Calculated properties

Calculations on wurtzite-derived ZnSiN2 (uniaxial strain ε = +1.5% along [010]) with DFT-PBE yield an effective mass of electrons of 0.32 mₑ.